Calculations on magnesium interstitial in amorphous W39Si23N38 (relaxed from the largest voids, site-averaged) with r²SCAN (remark: a learned potential made the glass) yield a net Bader charge on Mg at the saddle point of the lowest-barrier jump of 1.69 e, an atoms-in-molecules (AIM) volume of Mg at the saddle of the easiest diffusion jump of 5.6 Å3, a local magnetic moment of Mg at the transition state of the lowest-barrier jump of 0 Bohr magnetons and a distance from Mg to its nearest atom at the easiest hop's saddle of 2.01 Å.

With LC-ωPBE-D3(BJ)/SMD//B3LYP-D4, we obtain for aqueous cleavage of the Si-P bond in SiF3-PH2 (cluster model of phosphorus-doped silicon) by HF2⁻ (3 additional explicit water molecules, 1 M etchant, associative mechanism) (remark: this method missed its lab check; in ωB97M-V/SMD it lies below a neighboring minimum, so is no barrier from that side) a free energy of the Si–P bond-breaking transition state TS4 relative to the isolated reactants at 25 °C of -96.0 kJ mol⁻¹.

Calculations on H at an interstitial site (H_i) in cubic Sc2O3 in Ia-3, No. 206 (total magnetic moment 1 μB for q = 0 and 0 μB for q = -1) with HISS + one-dimensional multiphonon theory with HSE06 coupling (remark: one charge is never the lowest (negative U); from an extrapolated curve; other routes probably dominate; depends on where the coupling is taken; such values missed their lab check badly, and real capture can be far faster) yield a direct nonradiative multiphonon hole capture cross section at room temperature, initial charge state -1 of 1.1e-16 cm².

Calculations on the aqueous cleavage of the Si-H bond of Si-H at a corner of a ten-atom cage cut from silicon and capped with H, as on a (111) face (a cluster model of silicon) by HF2⁻ with NH4⁺ (reactants plus 3 explicit H2O, preformed etchant complex conc. 1 M, direct non-adduct route) with r2SCAN-D4/SMD//B3LYP-D4 (remark: this method missed its lab check) yield an activation free energy at 25 °C (largest rise from the reactants or any earlier minimum) of 108.0 kJ mol⁻¹ and a common logarithm of the transition-state theory (TST) rate per bond per second with 1 molar pre-associated etchant at 25 °C of -6.1.

Calculations on the reaction O-H* + O-ZnEt* → (O)2Zn* + C2H6 (later ligand exchange; following O-H* + ZnEt2 → O-ZnEt* + C2H6; the grafted Zn is bonded to two O and one OH of the surface) on hydroxylated m-HfO2(001) with 7.6 bridging OH per nm² (lateral cell size 1.06 nm²) with HSE06-D3(BJ)//r2SCAN+rVV10 yield a lowest unoccupied energy level of the product slab with respect to vacuum, without any gaseous by-product of -2.67 eV.

Calculations on a Be dopant on a N site (Be_N) in TiAlN2 in I4_1/amd, No. 141 (ordered alloy) with r²SCAN yield a Be magnetic moment of 0 Bohr magnetons, a defect relaxation volume of 7.1 Å3, a shortest Be-Ti interatomic distance of 2.06 Å and a shortest Be-Al interatomic distance of 2.15 Å.

Calculations on MoO2Cl2* dissociation into MoOCl2* and O* on the Si-terminated (112) surface of tetragonal MoSi2 with 8.1 preadsorbed Cl atoms per nm² (lateral cell area: 1.24 nm²) with r2SCAN+rVV10//rev-vdW-DF2 (remark: the same calculation in rev-vdW-DF2 missed its lab check on clean surfaces' barriers; the layer has a lower arrangement that the search missed; the surface itself rearranges; the layer rearranges into a higher form than its reference, and a lower one may exist; may include a further rebuilding of the surface; any barrier to entering the layer is left out) yield a TS energy vs. gas-phase reactant of -1.27 eV.

Calculations on an O atom (bonded to 2 In and 2 Ga at 1.93 to 2.42 Å) in amorphous In-Ga-Zn oxide (In:Ga:Zn = 2:1:2) (defect-free, quenched sample 7) with LAK on r2SCAN geometries (remark: such values missed their lab check; a learned potential made the glass; the sign means little, as η is near 1) yield a nuclear quadrupole coupling constant C_Q of ¹⁷O of 2.13 MHz.